r²SCAN+rVV10 predicts that Y<sub>2</sub>PtSe [R3m] has a calculated band-gap energy (incl. SOC) of 0.00 eV.
r²SCAN predicts that La3Au4Zn2 [C2/m] has a calculated band-gap energy (incl. SOC) of 0.00 eV.
r²SCAN gives SrCa<sub>3</sub>Au [Cm] a calculated band-gap energy (incl. SOC) of 0.00 eV.
HSE06 predicts that Cu<sub>8</sub>TeS<sub>4</sub> [Cm] has a calculated band-gap energy (incl. SOC) of 0.00 eV.
r²SCAN gives Mg<sub>2</sub>AuBi [P4/mmm] a calculated band-gap energy (incl. SOC) of 0.00 eV.
r²SCAN predicts that RbFeIrAs<sub>2</sub> [I-4m2] has a calculated band-gap energy (incl. SOC) of 0.00 eV.
r²SCAN gives La<sub>2</sub>TaS<sub>6</sub> [P2<sub>1</sub>/c] a calculated band-gap energy (incl. SOC) of 0.00 eV.
r²SCAN predicts that Pb<sub>2</sub>BiIrO<sub>8</sub> [Cmmm] has a calculated band-gap energy (incl. SOC) of 0.00 eV.
r²SCAN+rVV10 predicts that Ba<sub>8</sub>AgAu<sub>3</sub> [R-3m] has a calculated band-gap energy (incl. SOC) of 0.00 eV.
HSE06 predicts that AgAu<sub>2</sub>Bi [P4/mmm] has a calculated band-gap energy (incl. SOC) of 0.00 eV.
HSE06 gives Hg3CdH4 [Immm] a calculated band-gap energy (incl. SOC) of 0.00 eV.
r²SCAN gives Ta<sub>3</sub>FeRu<sub>4</sub> [Pmmm] a calculated band-gap energy (incl. SOC) of 0.00 eV.
r²SCAN predicts that Ce<sub>5</sub>NpN<sub>6</sub> [C2/m] has a calculated band-gap energy (incl. SOC) of 0.00 eV.
r²SCAN predicts that La<sub>8</sub>IrIn<sub>3</sub> [P6<sub>3</sub>mc] has a calculated band-gap energy (incl. SOC) of 0.00 eV.
r²SCAN predicts that W<sub>2</sub>RuIr<sub>5</sub> [Amm2] has a calculated band-gap energy (incl. SOC) of 0.00 eV.
r²SCAN predicts that BaMgPtGa2 [Imm2] has a calculated band-gap energy (incl. SOC) of 0.00 eV.
HSE06 gives La2Ni4BiAs3 [P-4m2] a calculated band-gap energy (incl. SOC) of 0.00 eV.
r²SCAN predicts that Fe<sub>2</sub>Ir [C2/m] has a calculated band-gap energy (incl. SOC) of 0.00 eV.
r²SCAN gives Ta<sub>2</sub>NbPt [P4<sub>2</sub>/mmc] a calculated band-gap energy (incl. SOC) of 0.00 eV.
r²SCAN gives Hf<sub>4</sub>AlC<sub>2</sub>P [P-6m2] a calculated band-gap energy (incl. SOC) of 0.00 eV.
r²SCAN predicts that ErCuSb<sub>2</sub> [P4/nmm] (remark: 4f levels left out) has a calculated band-gap energy (incl. SOC) of 0.00 eV.
r²SCAN predicts that Sr2Ir3Al9 [Cmcm] has a calculated band-gap energy (incl. SOC) of 0.00 eV.
r²SCAN predicts that Sc<sub>4</sub>SnC<sub>2</sub>S [P-6m2] has a calculated band-gap energy (incl. SOC) of 0.00 eV.
r²SCAN+rVV10 predicts that Ba2Au2Bi [Immm] has a calculated band-gap energy (incl. SOC) of 0.00 eV.
HSE06 gives La3BiSb2 [Immm] a calculated band-gap energy (incl. SOC) of 0.00 eV.
r²SCAN+rVV10 predicts that Au<sub>2</sub>AlTe<sub>3</sub> [Cc] has a calculated band-gap energy (incl. SOC) of 0.00 eV.
r²SCAN+rVV10 gives HgCd<sub>5</sub>Br<sub>12</sub> [C2/m] a calculated band-gap energy (incl. SOC) of 2.73 eV.
HSE06 gives Ca<sub>2</sub>SnBiN [P4/mmm] a calculated band-gap energy (incl. SOC) of 0.00 eV.
HSE06 gives SbAs2Se6 [C2/c] a calculated band-gap energy (incl. SOC) of 0.00 eV.
r²SCAN gives Y8Sn5Sb [I-4] a calculated band-gap energy (incl. SOC) of 0.00 eV.
r²SCAN gives ordered Zr<sub>0.5</sub>Ti<sub>0.5</sub>GeSb [P4mm] a calculated band-gap energy (incl. SOC) of 0.00 eV.
HSE06 predicts that La<sub>4</sub>BiAs<sub>2</sub>P [P2/m] has a calculated band-gap energy (incl. SOC) of 0.00 eV.